When Pb4MgS5 (I4) is calculated with hybrid DFT (HSE06), the calculated electronic band gap is 1.62 eV.
When C16H12Se2 (P21) is calculated with r2SCAN+D3(BJ)-ATM, the calculated electronic band gap is 2.63 eV.
When Hf4SnS9Se (P3m1) (at 2 GPa) is calculated with PBEsol0, the calculated electronic band gap is 1.78 eV.
We ran DFT (LDA) on CaMgPd2Si2 (P-3m1) and found that its calculated electronic band gap is 0.00 eV.